We ran HSE06 on triclinic C11H11ClN2O6S (space group P-1, triclinic) and found that its theoretical least direct gap is 4.37 eV and its theoretical band gap with spin-orbit coupling is 4.24 eV.
We ran HSE06 on pyrochlore Er2V2O7 (remark: 4f levels left out) and found that its theoretical least direct gap is 2.41 eV.
When monoclinic C14H8ClCuN4 (space group P2/c, monoclinic) is calculated with HSE06, the theoretical least direct gap is 1.82 eV and the theoretical band gap with spin-orbit coupling is 1.45 eV.
When Cs3Rb2NpO6 (space group C2/m) is calculated with HSE06, the theoretical least direct gap is 3.26 eV, the theoretical band gap with spin-orbit coupling is 2.88 eV and the theoretical least direct gap with spin-orbit coupling is 2.90 eV.
When Ag2TaNbO6 (space group P21212) is calculated with HSE06, the theoretical least direct gap is 3.24 eV, the theoretical band gap with spin-orbit coupling is 3.15 eV and the theoretical least direct gap with spin-orbit coupling is 3.15 eV.
We ran HSE06 on cubic Cs2AgYBr6 (space group Fm-3m, cubic) and found that its theoretical least direct gap is 5.08 eV and its theoretical band gap with spin-orbit coupling is 4.59 eV.
When rhombohedral ZnInF6 (space group R-3, rhombohedral) is calculated with HSE06, the theoretical least direct gap is 1.15 eV.
We ran HSE06 on RbPbRhCl6 (space group P312) and found that its theoretical least direct gap is 3.03 eV, its theoretical band gap with spin-orbit coupling is 2.87 eV and its theoretical least direct gap with spin-orbit coupling is 2.99 eV.
When rhombohedral Cs2LiCr3F12 (space group R-3m, rhombohedral) is calculated with HSE06, the theoretical least direct gap is 4.84 eV.
When rhombohedral GeNb2O6 (space group R3m, rhombohedral) is calculated with HSE06, the theoretical least direct gap is 2.99 eV and the theoretical band gap with spin-orbit coupling is 2.97 eV.
We ran HSE06 on monoclinic Na2Ag2NpS4 (space group C2/m, monoclinic) and found that its theoretical least direct gap is 2.16 eV.
When monoclinic K3CeAc2Se6 (space group C2/m, monoclinic) is calculated with HSE06, the theoretical least direct gap is 3.33 eV.
When BiCdIrO6 (space group P-31c) is calculated with HSE06, the theoretical least direct gap is 0.89 eV.
When trigonal TlCdRhCl6 (space group P312, trigonal) is calculated with HSE06, the theoretical least direct gap is 3.25 eV, the theoretical band gap with spin-orbit coupling is 2.87 eV and the theoretical least direct gap with spin-orbit coupling is 3.15 eV.
When Rb2LiAs (space group Cmcm) is calculated with HSE06, the theoretical least direct gap is 1.37 eV and the theoretical band gap with spin-orbit coupling is 1.28 eV.
We ran r2SCAN+rVV10 on tetragonal Tl2TiI2Br4 (space group I4/mmm, tetragonal) and found that its theoretical least direct gap is 1.34 eV and its theoretical band gap with spin-orbit coupling is 1.16 eV.